Within DFT (r2SCAN), In₂AlGaSb₄ in I4̄2m, no. 121 (remark: doubtful: it includes the strain energy of another functional's geometry) is found to have an InAlSb₂–InGaSb₂ mixing energy (P4̄m2 endmembers as reference) of 0.978 meV per atom.